- gas-phase dissociative electron attachment e⁻ + Hf(NH2)2(NMe2)2 → Hf(NH2)(NMe2)2 + NH2⁻: ωB97M-V//ωB97X-D3(BJ) (remark: not checked against measurements) thermochemical reaction threshold ΔE(0 K) 3.98 eV
- dissociative ionization of gaseous RuFCl into RuCl + F⁺ + 2 e⁻ by electron impact: B2GP-PLYP-D3(BJ)//ωB97X-D3(BJ) (remark: not checked against measurements) thermochemical reaction threshold ΔE(0 K) 22.20 eV
- the gas-phase dissociative ionization e⁻ + C2H5Cl → CH3CHCl + H⁺ + 2 e⁻, parent molecule: chloroethane: r2SCAN-D4//ωB97X-D3(BJ) thermochemical reaction threshold ΔE(0 K) 17.46 eV
- electron-induced dipolar dissociation of gaseous La(OH)3 into La(OH)2⁺ and OH⁻: r2SCAN-D4//ωB97X-D3(BJ) (remark: not checked against measurements) thermochemical reaction threshold ΔE(0 K) 8.35 eV
- the gas-phase dissociative ionization e⁻ + Rh(MeCp)(C4H6) → Rh(C4H6)⁺ + MeCp + 2 e⁻, ligand: butadiene: ωB97M-V//ωB97X-D3(BJ) (remark: not checked against measurements) thermochemical reaction threshold ΔE(0 K) 10.45 eV
- gas-phase ion-pair formation e⁻ + GeH2Ph → GeH2⁻ + Ph⁺ + e⁻: PBE0-D3(BJ)//ωB97X-D3(BJ) (remark: not checked against measurements) thermochemical reaction threshold ΔE(0 K) 9.79 eV
- gas-phase ion-pair formation e⁻ + Si(OH)(OtBu)2 → Si(OtBu)2⁺ + OH⁻ + e⁻: ωB97M-V//ωB97X-D3(BJ) (remark: not checked against measurements) thermochemical reaction threshold ΔE(0 K) 9.52 eV
- the gas-phase dissociative electron attachment e⁻ + SiCl2(PH3) → SiCl(PH3) + Cl⁻: CCSD(T)//ωB97X-D3(BJ) (remark: not checked against measurements) thermochemical reaction threshold ΔE(0 K) 0.59 eV
- dissociative ionization of gaseous OsO2Cl into OsO2 + Cl⁺ + 2 e⁻ by electron impact: PBE0-D3(BJ)//ωB97X-D3(BJ) (remark: not checked against measurements) thermochemical reaction threshold ΔE(0 K) 17.11 eV
- dissociative ionization of gaseous GeCl2(C2H4) into GeCl(C2H4) + Cl⁺ + 2 e⁻ by electron impact: r2SCAN-D4//ωB97X-D3(BJ) (remark: not checked against measurements) thermochemical reaction threshold ΔE(0 K) 16.53 eV
- Cl-loss channel forming HfBr2⁻ in DEA to gaseous HfClBr2: CCSD(T)//ωB97X-D3(BJ) (remark: not checked against measurements) thermochemical reaction threshold ΔE(0 K) 3.66 eV
- the gas-phase dissociative electron attachment e⁻ + MoCp → Mo + Cp⁻: CCSD(T)//ωB97X-D3(BJ) (remark: not checked against measurements) thermochemical reaction threshold ΔE(0 K) 0.54 eV
- e + GeF2Cl2 → Cl + GeF2Cl+ + 2e (dissociative ionization, gas phase): PBE0-D3(BJ)//ωB97X-D3(BJ) (remark: not checked against measurements) thermochemical reaction threshold ΔE(0 K) 13.31 eV
- gas-phase ion-pair formation e⁻ + LaMeCl2 → LaCl2⁺ + CH3⁻ + e⁻: ωB97M-V//ωB97X-D3(BJ) (remark: not checked against measurements) thermochemical reaction threshold ΔE(0 K) 8.67 eV
- the gas-phase ion-pair formation e⁻ + Si2H3 → SiH2Si⁺ + H⁻ + e⁻, parent molecule: disilenyl radical: CCSD(T)//ωB97X-D3(BJ) (remark: not checked against measurements) thermochemical reaction threshold ΔE(0 K) 9.86 eV
- e + MoBr2(CO)3 → Br + MoBr(CO)3+ + 2e (dissociative ionization, gas phase): r2SCAN-D4//ωB97X-D3(BJ) (remark: not checked against measurements; a ground state's spin is unsure) thermochemical reaction threshold ΔE(0 K) 11.09 eV
- the gas-phase dissociative electron attachment e⁻ + InMe2I → InMe2 + I⁻: CCSD(T)//ωB97X-D3(BJ) (remark: not checked against measurements) thermochemical reaction threshold ΔE(0 K) 0.22 eV
- the gas-phase ion-pair formation e⁻ + CF2Cl2 → CF2Cl⁺ + Cl⁻ + e⁻: CCSD(T)//ωB97X-D3(BJ) (remark: not checked against measurements) thermochemical reaction threshold ΔE(0 K) 8.42 eV
- dissociative electron capture by gaseous ScH3 to give ScH2 + H⁻: B2GP-PLYP-D3(BJ)//ωB97X-D3(BJ) (remark: not checked against measurements) thermochemical reaction threshold ΔE(0 K) 2.44 eV
- gas-phase dissociative electron attachment e⁻ + SnCl2(OiPr) → SnCl2 + OiPr⁻: ωB97M-V//ωB97X-D3(BJ) (remark: not checked against measurements) thermochemical reaction threshold ΔE(0 K) -0.34 eV
- ion-pair production in the gas phase (e + ReBr4 → ReBr3⁺ + Br⁻ + e): r2SCAN-D4//ωB97X-D3(BJ) (remark: not checked against measurements) thermochemical reaction threshold ΔE(0 K) 7.38 eV
- ion-pair production in the gas phase (e + TaClBr → TaBr⁺ + Cl⁻ + e): PBE0-D3(BJ)//ωB97X-D3(BJ) (remark: not checked against measurements; a ground state's spin is unsure) thermochemical reaction threshold ΔE(0 K) 8.94 eV
- e + VO2Cl → Cl + VO2+ + 2e (dissociative ionization, gas phase): B2GP-PLYP-D3(BJ)//ωB97X-D3(BJ) (remark: not checked against measurements) thermochemical reaction threshold ΔE(0 K) 12.60 eV
- the gas-phase dissociative ionization e⁻ + Ge(GeH3)Cl3 → GeCl3 + GeH3⁺ + 2 e⁻: r2SCAN-D4//ωB97X-D3(BJ) (remark: not checked against measurements) thermochemical reaction threshold ΔE(0 K) 10.85 eV